DFT results

crystal & space group & case & method & remark & work function [eV] & observed \\
\hline
Al (aluminum) & - & (111) surface, 7.0 Å thick film & DFT (PBE) & - & 3.87 & work function = 4.3 eV (single crystal, (111) face) \\
Te & Pm-3m & (001) surface, 19.2 Å film & DFT (PBEsol) & - & 4.72 & Te (hexagonal, P3121): work function = 4.95 eV \\
ReRu & P-3m1 & (10-10) surface, 9.5 Å film & DFT (PBEsol) & - & 4.80 & - \\
YIn$_2$N$_3$(001) & Immm & 10.0 Å thick film & vdW-DF-C09 & - & 4.84 & - \\
TiNiSi$_4$(101) & P4/mmm & 9.5 Å thick film & DFT (r2SCAN) & - & 5.08 & - \\
lautite (CuAsS) & Pnma & (001) surface, 5.4 Å film & DFT-LDA & - & 4.78 & - \\
TiTaSi$_4$(110) & F222 & 8.2 Å thick film & DFT (PBE) & - & 4.34 & - \\
Mg2Pb & - & (110) film, about 10 Å thick, with Sn for the outermost Pb & DFT-LDA & - & 3.83 & - \\
WGeSi(100) & I4mm & 6.5 Å thick film & DFT-LDA & - & 5.10 & - \\
Fe$_2$O$_3$ (iron(III) oxide) & R$\bar{3}$c & (0001) surface, 8.9 Å thick film & DFT (PBE) & - & 3.75 & work function = 5.4 eV (α, single crystal, (0001) face, polished and annealed) \\
Pb2SnSe3 & Immm & (100) surface, 6.4 Å film & DFT (PBEsol) & doubtful & 4.36 & - \\
LaMnRuSi$_2$(100) & I$\bar{4}$m2 & 8.1 Å thick film & WC & - & 3.61 & - \\
MnP-type palladium monosilicide(100) & Pnma & 11.1 Å thick film & optB88-vdW & - & 4.88 & - \\
RbSn$_3$ & - & (0001) slab, slab thickness of about 8 Å & DFT (PBE) & - & 2.15 & - \\
CoGa & - & (110) slab, ca. 12 Å thick, outermost gallium exchanged for aluminum & DFT (PBEsol) & - & 4.94 & - \\
bcc vanadium(110) & - & 12.6 Å thick film & DFT (PBEsol) & - & 4.86 & V (Im-3m): work function = 4.44 eV (contact potential) \\
TaSn$_3$Se$_8$ & P2/m & 2D slab, 1 layer thick & r2SCAN+rVV10 & - & 5.37 & - \\
NaHg$_2$ & - & (10$\bar{1}$0) slab, ca. 14 Å thick, outermost mercury exchanged for aluminum & BLYP & - & 3.57 & - \\
BaPtSi(001) & P2$_1$3 & 6.6 Å thick film & DFT (PBE) & - & 3.10 & - \\
ZrGeTe(100) & P4/nmm & 5.8 Å thick film & DFT (PBE) & - & 4.30 & - \\
IrCoGeSi & - & (100) slab, thickness: approx. 14 Å, indexing: ordered cell & DFT (PBEsol) & - & 4.73 & - \\
Ag$_2$In(11$\bar{2}$0) & R3m & 9.1 Å thick film & DFT-LDA & - & 4.36 & - \\
WSi$_2$ (tungsten disilicide) & - & (001) slab, ca. 8 Å thick, outermost silicon exchanged for arsenic & DFT (PBE) & - & 4.84 & - \\
BiTaS4 & Cm & sheet, 1 layer & DFT (r2SCAN) & - & 6.30 & - \\